First-principles data

Q: What does r2SCAN+rVV10 give for amorphous silicon strontium oxynitride (Si0.85Sr0.15O0.705N0.763) (remark: a learned potential made the glass)?
A: The isochoric specific heat capacity from harmonic phonons at 100 K is 0.205 J/(g K), the isochoric specific heat capacity from harmonic phonons at 150 K is 0.333 J/(g K), the isochoric specific heat capacity from harmonic phonons at 200 K is 0.445 J/(g K), the isochoric specific heat capacity from harmonic phonons at 250 K is 0.542 J/(g K), the isochoric specific heat capacity from harmonic phonons at room temperature is 0.623 J/(g K) and the isochoric specific heat capacity from harmonic phonons at 400 K is 0.745 J/(g K).